Within r2SCAN+rVV10, the reaction O-InMe2* + H2O → O-InMe(OH)* + CH4 (co-reactant's ligand exchange; following O-H* + InMe3 → O-InMe2* + CH4; the grafted In is bonded to one O and one OH of the surface) on low-cristobalite SiO$_{2}$(101) with 4.9 single silanol groups per square nanometre (A = 1.63 nm² per surface cell) is found to have a d(In-O) of the new bond, product of 2.02 Å and a d(H-O) of the new bond, product of 1.00 Å.